## Mg2SnSiN4 in I-42m
GGA-PBEsol results
lowest optical phonon at the zone centre (negative if imaginary): 201.1 cm⁻¹
mean electronic relative permittivity: 5.382
long-wavelength refractive index (mean over directions): 2.320

## CrIr₂Co in Pmmn
PET-OMat-S (machine-learned potential) results
lowest optical phonon at the zone centre (negative if imaginary): 113.3 cm⁻¹

## Ta2WMo6 in C2/m
EAM (force field) results
lowest optical phonon at the zone centre (negative if imaginary): 121.3 cm⁻¹

## Cu₅Ir in Cmmm
PET-OMat-S (machine-learned potential) results
lowest optical phonon at the zone centre (negative if imaginary): 123.8 cm⁻¹

## Pd₃In₂ in P-3m1
GGA-PBEsol results
lowest optical phonon at the zone centre (negative if imaginary): 79.79 cm⁻¹

## Ta₂MoCo₆Al₃ in P4/mmm
EAM (force field) results
remark: doubtful: it relaxed to a cell whose proportions differ from the given one's by over 8%
lowest optical phonon at the zone centre (negative if imaginary): 39.92 cm⁻¹

## MgBi₂O₆ in C2/m
CHGNet 0.3.0+D3(BJ) (machine-learned potential) results
lowest optical phonon at the zone centre (negative if imaginary): 57.02 cm⁻¹

## Au₈Zn₃ in C2/m
GGA-PBEsol results
lowest optical phonon at the zone centre (negative if imaginary): 37.92 cm⁻¹

## Sc₃BiO in Pm-3m
vdW-DF2 results
lowest optical phonon at the zone centre (negative if imaginary): 100.6 cm⁻¹

## FeCoAl₂ in P4/mmm
r²SCAN results
remark: doubtful: it relaxed to a cell whose proportions differ from the given one's by over 8%
lowest optical phonon at the zone centre (negative if imaginary): 190.3 cm⁻¹

## Pb₃Zn₂S₅ in I4/mmm
MACE-MPA-0 (machine-learned potential) results
lowest optical phonon at the zone centre (negative if imaginary): -170.5 cm⁻¹

## K₂CaPbCl₆ in Fm-3m
GGA-PBEsol results
lowest optical phonon at the zone centre (negative if imaginary): -68.01 cm⁻¹
mean electronic relative permittivity: 2.934
onset of strong absorption (10 per μm): 4.394 eV
reflectance at 589 nm: 9.202 %
refractive index at 589 nm: 1.871
extinction coefficient at 589 nm: 0.000

## Cd₅Hg₃Se₆Te₂ in R3m
Stillinger-Weber (force field) results
lowest optical phonon at the zone centre (negative if imaginary): 19.41 cm⁻¹

## SnHfS2Se2, sheet
GGA-PBEsol results
lowest optical phonon at the zone centre (negative if imaginary): 32.08 cm⁻¹

## TeAsCl in P3m1
rev-vdW-DF2 results
lowest optical phonon at the zone centre (negative if imaginary): 99.98 cm⁻¹

## Ca₂Co₃Cd in R-3m
GGA-PBEsol results
lowest optical phonon at the zone centre (negative if imaginary): 95.11 cm⁻¹

## Ga₅NAs₄ in Imm2
PET-OMat-S (machine-learned potential) results
lowest optical phonon at the zone centre (negative if imaginary): 60.26 cm⁻¹

## V₉W₄ in R-3m
GGA-PBEsol results
lowest optical phonon at the zone centre (negative if imaginary): 76.18 cm⁻¹

## HfZr₃P₄ in P3m1
PET-OMat-S (machine-learned potential) results
lowest optical phonon at the zone centre (negative if imaginary): 54.53 cm⁻¹

## C₂H₆N₁₀S₂ in P-1, under 6 GPa
PET-OMat-S+D3(BJ) (machine-learned potential) results
lowest optical phonon at the zone centre (negative if imaginary): 104.8 cm⁻¹

## Pd7Ag4 in C2/m
SevenNet-l3i5 (machine-learned potential) results
lowest optical phonon at the zone centre (negative if imaginary): 62.15 cm⁻¹

## VNi₂Al in P4/mmm, +1% equibiaxial strain in (001)
r²SCAN results
lowest optical phonon at the zone centre (negative if imaginary): 170.1 cm⁻¹

## Ti3Ge2SiN8 in R3m
SevenNet-0 (machine-learned potential) results
lowest optical phonon at the zone centre (negative if imaginary): 104.3 cm⁻¹

## Zr₂Pd₂InAs in I-42d
GGA-PBEsol results
lowest optical phonon at the zone centre (negative if imaginary): 101.8 cm⁻¹